First-principles data

| crystal | system | method | remark | ΔBE(Zr 3d5/2) vs. the substrate peak [eV] |
|---|---|---|---|---|
| ZrO₂(001) (monoclinic, hydroxylated, bridging OH at 7.5 nm⁻²) | surface Zr atom (bonded to 6 O, and to N of the adsorbate; 1.0 Å below the adsorbate-free surface's top heavy atom) beside the adsorbed product of the step O-H* + Ta(NtBu)(NEt2)3 → O-Ta(NtBu)(NEt2)2* + HNEt2, at a coverage of 0.93/nm² | PBEsol ΔSCF on r2SCAN+rVV10 geometries | its lab check passed, but had no case like this; the product may have lower forms; less sure for a transition metal in a compound | -0.14 |